We ran r2SCAN with HSE06 band edges on a Ba_Rb center in F6Rb2Th in P-62m (remark: further charges may be stable) and found that its E_ZPL (hole capture, initial charge 0) is 7.02 eV, its Franck–Condon shift for hole capture at charge 0 is 1.48 eV, its mean energy of the phonons coupled to hole capture by a centre of charge 0 is 47 meV, its lower-bound Huang-Rhys factor for capture of a hole by the defect with charge 0 is 31.6, its classical energy barrier for hole capture by multiphonon emission at charge 0 is 5.15 eV and its peak emission energy E_em for hole capture at charge 0 (if radiative) is 5.53 eV.
We ran r2SCAN with HSE06 band edges on a N_O center in Ba2CaO6W in I4/m (4e Wyckoff site, (x, y, z) = (0, 0, 0.27)) (remark: further charges may be stable) and found that its unpaired electron number in the q = +3 state is 0.00, its unpaired electron number in the q = +2 state is 1, its unpaired electron number in the q = +1 state is 0.00 and its unpaired electron number in the q = -1 state is 0.00.